Task: estimate the rev-vdW-DF2 result for GeBi3SbTe7 (P3m1).
Answer: mean electron mass 0.11 m_e